missing O atom near the interface of Al₂O₃ with 4H-SiC(0001), 1.8 Å from the C-face 4H-SiC (0001̄) interface (interface 2) into the amorphous Al₂O₃, bonded to 3 Al
functional: r²SCAN
remark: one site in one model; one charge is only metastable; the glass itself may hold the carrier; not converged with the cell's size; the same calculation in HSE06 missed its lab check
thermodynamic transition level ε(-1/-2) relative to the 4H-SiC valence band maximum: 2.53 eV

SiHCl₃_ads → SiCl₃_ads + H_ads on silicon-terminated Mo₃Si(110)
functional: RPBE//rev-vdW-DF2
remark: the saddle is mainly another motion than the bond's breaking; the reactant is unbound in this method, so this means little
transition-state energy relative to the adsorbed reactant: 0.09 eV